Computed values

The reaction SiH3(NiPr2) → SiH2(NiPr2)* + H* (SiH3(NiPr2) = (diisopropylamino)silane) at a full inhibitor layer of butanethiol (bound by BuSH → C4H9S* + ½ H2; 5.9 per nm²), less one molecule per cell, on bare Mo(110) surface (supercell area of 1.54 nm²) was studied in rev-vdW-DF2//r²SCAN+rVV10 (remark: not checked against measurements; other bonds change too), where its ΔE_rxn (separated reactants → adsorbed products) equals -0.26 eV. Ti(OiPr)4 adsorbed on hydroxylated monoclinic HfO2(-111), with 2.3 terminal OH, 2.3 bridging OH and 2.3 H2O per nm² (adsorbed as the whole molecule, 0.57 per square nanometre) was studied in r²SCAN+rVV10 (remark: not checked against measurements; a bond of the surface opens), where its adsorption energy, defined as E(adsorbate/surface) − E(surface) − E(free adsorbate) equals -2.59 eV. An O atom (bonded to 2 In and 1 Zn; 3.87 Å from the defect) at an O vacancy (charge +2; the missing O was bonded to 2 In and 1 Zn; nearest metals Zn at 2.8 Å, In at 2.9 Å, Zn at 3.2 Å, In at 3.3 Å and Ga at 3.6 Å) in amorphous InGaZnO4 of low density (5.53 g/cm³) was studied in LAK on r²SCAN geometries (remark: such values missed their lab check; a learned potential made the glass), where its nuclear quadrupole coupling constant C_Q of ¹⁷O equals -3.44 MHz. Within a mean-field microkinetic model on rev-vdW-DF2 (worse than guessing on published processes), the Ru(CH2CHCHCH2)(CO)3/O2 thermal ALD process for Ru on Ru(0001) (doses: 10 Pa for 2 s then 100 Pa for 10 s, with 5 s purges) (remark: this model missed its lab check; the precursor already loosens a ligand as it lands; the model has no sink for the precursor's carbon, so any that stays limits growth; rests on which adsorbates are assumed to crowd each other; the precursor may go on decomposing, so the real window may end far lower; the film may be impure) is found to have a minimum ALD-window substrate temperature (50–400 °C scanned) of 125 °C. Within harmonic transition-state theory on RPBE//rev-vdW-DF2, the reaction Ti(CH3CH(CH2)O)(CH3CH(CH3)O)* → Ti(CH3CH(CH3)O)* + CH3CH(CH2)O* on Si/Ti-terminated C54-TiSi2(131) (axes a < b < c) (remark: the barrier may be too low, as DFT didn't follow the whole path) is found to have a log10 of the forward rate constant in s⁻¹ at 200 °C of -4.6, a log10 of the forward rate constant in s⁻¹ at 300 °C of -1.5, a log10 of the forward rate constant in s⁻¹ at 400 °C of 0.6 and a log10 of the reverse rate constant in s⁻¹ at 300 °C, per site at unit coverages of 5.7. Within DFT (PBEsol), P42/nmc tetragonal HfO2:N (3.12% of anion sites) with charge-compensating V_O (1.56% of O sites) (unstrained Hf32O61N2 supercell) (remark: not checked against measurements; the tetragonal cell is distorted, and is tetragonal only on average) is found to have a short lattice constant of the pseudocubic cell of 5.055 Å, a middle pseudocubic lattice parameter of 5.072 Å and a longest pseudocubic axis of 5.145 Å. Within r²SCAN + one-dimensional multiphonon theory with HSE06 coupling, a substitutional Au atom adjacent to a substitutional In atom in diamond cubic silicon [Fd-3m] (total magnetic moment 2 μB for q = 0 and 1 μB for q = -1) (remark: the spin is unsure; a lower electronic state was found; from an extrapolated curve; other routes probably dominate; such values missed their lab check badly, and real capture can be far faster) is found to have a σn (direct multiphonon, 300 K, q = 0) of 7.7e-20 cm². propene adsorbed on α-cristobalite SiO2(101) with 4.9 single silanols per nm² (adsorbed as the whole molecule, 0.61 per square nanometre) was studied in r²SCAN+rVV10, where its Bader charge on the adsorbate (net, positive for electron loss) equals 0.05 e and its ΔE_vac on adsorption equals -0.14 eV. The (211) surface of Rh [Fm-3m] was studied in optB88-vdW//rev-vdW-DF2 (remark: not checked against measurements), where its surface energy σ equals 2.6 J/m2. tetragonal-phase (P4mm) PbTiO3(001) with RuO2-terminated SrRuO3(001) top and bottom contacts shorted together (21 cation-containing layers, PbO facing the electrodes, cubic SrRuO3 perovskite strained into registry with the film, atomically abrupt, monodomain) was studied in PBEsol on r²SCAN+rVV10 geometries (remark: the same calculation in r2SCAN+rVV10 missed its lab check; carriers spilled into the film in r2SCAN+rVV10, so barriers and fields reflect a pinned band edge, not the interface; includes any change in the interface's bonding), where its ferroelectric modulation of the electron barrier height (polarisation away from minus towards the electrode) equals 1.23 eV. An O atom (neighbours Ga at 1.82 Å (which has 5 O), Ga at 1.84 Å (4 O), Ga at 1.89 Å (4 O); 3.07 Å from the defect) at an O vacancy (charge +2; the missing O was bonded to 3 Ga; nearest metals Ga at 2.2 Å, Ga at 2.4 Å, Ga at 2.7 Å, Ga at 3.4 Å and Ga at 3.5 Å) in Ga2O3 in the amorphous state (broadened by 1 eV, energy scale aligned to the experimental peak of ZnO) was studied in r²SCAN with half a core hole (remark: not checked against measurements; a learned potential made the glass), where its X-ray absorption cross-section σ at O K-edge peak 1 of 3 equals 0.96 Mb, its cross section at the 2nd of 3 maxima in the O K-edge NEXAFS equals 1.13 Mb and its σ_peak (O K-edge XAS, peak 3 of 3) equals 1.24 Mb. AlN (wurtzite), Mg content 8.33% and Hf content 8.33% of cation sites ((0001) film, +2% biaxial strain, one Al40Mg4Hf4N48 SQS) was studied in DFT-LDA (remark: the same calculation in r2SCAN+rVV10 missed its lab check), where its electronic dielectric constant in the basal plane equals 4.85 and its ε∞,∥ equals 5.14. the reaction Al(CH3)3* + RhCl(CO)2* → Al(CH3)3Cl* + Rh(CO)2* on the Al/Rh-terminated RhAl(110) surface was studied in rev-vdW-DF2 (remark: this method missed its lab check), where its activation energy relative to the separately adsorbed reactants equals 0.29 eV. Within r2SCAN meta-GGA, ditantalum boride (Ta2B) [I4/mcm] (after r2SCAN structural relaxation) (remark: the lattice has imaginary phonons at 295 K in one or more functionals) is found to have a ballistic-limit conductance per cross-sectional area, current crossing the (001) plane of 0.805 ×10¹⁵ S/m², a ballistic-limit conductance per cross-sectional area, current crossing the (100) plane of 0.479 ×10¹⁵ S/m², a ballistic-limit conductance per cross-sectional area, current crossing the (110) plane of 0.461 ×10¹⁵ S/m², a ballistic-limit conductance per cross-sectional area, current crossing the (101) plane of 0.729 ×10¹⁵ S/m² and a ballistic-limit conductance per cross-sectional area, current crossing the (111) plane of 0.669 ×10¹⁵ S/m². the gas-phase reaction PH2(tBu) → PH + isobutane was studied in ωB97M-V//PBE0-D3(BJ) (remark: not checked against measurements), where its enthalpy of reaction at 298 K equals 203.1 kJ/mol, its G(products) − G(reactants) at 298 K and 1 bar equals 159 kJ/mol, its G(products) − G(reactants) at 500 K and 1 bar equals 130 kJ/mol and its G(products) − G(reactants) at 700 K and 1 bar equals 101 kJ/mol. P on O's site in alpha-Al2O3 [R-3c] (charge 0, spin 1/2, about C2 symmetry, nucleus: P with 4 Al at 2.12 to 2.24 Å, part of the defect and with the most spin) was studied in PBEsol on HSE06 geometries, where its N↑ − N↓ in the atom's Voronoi cell equals 0.593 electrons. Within PBE0-D3(BJ), the gas-phase reaction Al(C2H5)2(dmap) → Al(CH3N(CH3)CHCH(CH3)O)(C2H5) + C2H6 (dmap: 1-dimethylamino-2-propoxide) (remark: not checked against measurements) is found to have an enthalpy of reaction at 298 K of 156.8 kJ/mol and a ΔrS(298 K, 1 bar) of 158 J/(mol K). A B interstitial defect in carbon (C) [Fd-3m] (lowest-energy configuration for each charge state) was studied in DD-r²SCAN, where its lowest eigenvalue of the elastic dipole tensor in charge state +1, with the Fermi level at the VBM (positive for lattice expansion) equals 17.2 eV, its intermediate principal value of the force dipole tensor (elastic dipole, positive for dilation of the crystal) in the +1 charge state, EF at the valence band top equals 27.6 eV and its largest eigenvalue of the defect force-dipole tensor at charge +1, with the Fermi level at the valence band edge (positive when the defect expands the lattice) equals 51.9 eV. Within ωB97M-V//ωB97X-D3(BJ), the gas-phase dissociation AlMe(NH3)⁺ → AlMe + NH3⁺ (remark: not checked against measurements) is found to have an energy of dissociation at 0 K of 4.19 eV. Within RPBE + defect scattering theory, off-center Ir on Sc's site in Al3Sc [Pm-3m] (remark: not checked against measurements) is found to have a dilute-limit defect resistivity per at.% of 29.6 μΩ cm per at.%. Substitutional Ti on the Ni site at the 1/2⟨110⟩ edge dislocation in nickel (Ni) [Fm-3m] (b = 1/2⟨110⟩, ξ ∥ ⟨112⟩, (111) glide plane, defect repeated periodically every 8.7 Å along the line) was studied in RPBE, where its shortest interatomic distance to Ti at the core equals 2.45 Å, its Loewdin partial charge of the titanium atom at the dislocation core equals 0.18 e, its Hirshfeld μ(Ti), core site equals 0.31 μ_B, its core-centre distance of the minimum-energy site equals 2.9 Å and its Voronoi excess volume of its most favourable core site before segregation equals 6.3 %. Within scalar-relativistic CCSD(T), the isolated neutral I–Pt diatomic system (lowest-energy state found, with respect to the isolated atoms) (remark: not checked against measurements) is found to have an interaction potential at an internuclear distance of 0.45 Å of 6144.3 eV, an interaction potential at an internuclear distance of 0.5 Å of 4441.8 eV, an interaction potential at an internuclear distance of 0.7 Å of 1441.6 eV, an interaction potential at an internuclear distance of 0.8 Å of 861.3 eV, an interaction potential at an internuclear distance of 0.9 Å of 535.3 eV and an interaction potential at an internuclear distance of 1 Å of 340.3 eV. Within binary-encounter-Bethe (BEB) theory on Hartree-Fock orbitals with an ωB97M-V threshold, gaseous Hf(NH2)2(NMe2) (name: diamido(dimethylamido)hafnium) (remark: not checked against measurements; Hartree-Fock's electronic state may differ from DFT's) is found to have an electron-impact ionization rate constant (Maxwellian EEDF, Te = 2 eV) of 1.9e-15 m³/s, an electron-impact ionization rate constant (Maxwellian EEDF, Te = 3 eV) of 8.1e-15 m³/s, an electron-impact ionization rate constant (Maxwellian EEDF, Te = 5 eV) of 3.5e-14 m³/s and an electron-impact ionization rate constant (Maxwellian EEDF, Te = 10 eV) of 1.4e-13 m³/s.